Compound, System, Method, Remark, Result
wurtzite AlN(0001) sandwiched between short-circuited Ru(0001) electrodes, "16 cation planes thick, hcp Ru strained to fit the film, abrupt single-domain model, planes counted from the interface that the polarization points away from", r2SCAN+rVV10, not checked against measurements, density of states at the Fermi level in cation plane 7 8.8e-09 per eV per cation; density of states at the Fermi level in cation plane 8 2.7e-09 per eV per cation; density of states at the Fermi level in cation plane 9 1.3e-08 per eV per cation; density of states at the Fermi level in cation plane 10 6.1e-08 per eV per cation; density of states at the Fermi level in cation plane 11 5.8e-07 per eV per cation; density of states at the Fermi level in cation plane 12 5.8e-06 per eV per cation
(001)-oriented polar orthorhombic Hf0.5Zr0.5O2 (space group Pca2_1) between short-circuited (110)-oriented tungsten electrodes, "8 cation planes thick, ordered alloy, bcc W strained to fit the film, abrupt single-domain model, polarization counted from cubic fluorite, with Mg in place of all the outermost cations and 1 O removed for each outermost cation at its top interface, polarized toward the top interface, planes counted from the interface that the polarization points away from", r2SCAN+rVV10, not checked against measurements; the film became distorted at an interface, density of states at the Fermi level in cation plane 7 0.0071 per eV per cation; density of states at the Fermi level in cation plane 8 0.016 per eV per cation